Calculated properties

Formula, Space group, Method, Distance to the next valence band [eV]
Cs4OI2, #139, r2SCAN+rVV10, 0.00
K2ThBr4Cl2, #12, r2SCAN+rVV10, 0.08
Rb2TcH9, #189, r2SCAN, 0.00
LaCuHf2N4, #63, r2SCAN, 0.02
C3H4N3ORbS3, #2, r2SCAN+rVV10, 0.08
Si2C2H3Cl5, P-1, r2SCAN+rVV10, 0.78
Ba3BeZr6Cl18, R-3c, r2SCAN+rVV10, 0.00
Ba2In2O5, C2/c, r2SCAN, 0.14
Mg2Te3, #15, r2SCAN+rVV10, 0.22
Ba2MgB2S6, #166, r2SCAN, 0.35
C13H11NO5, P-1, r2SCAN+rVV10, 0.24
(H3O)HSO4, P21/c, r2SCAN+rVV10, 0.00